Computed values

Within r2SCAN-L, NbV3B4 in Cm, monoclinic (remark: doubtful: it includes the strain energy of another functional's geometry) is found to have a ΔE_mix vs. Cmcm NbB and Cmcm VB of 50.24 meV/atom.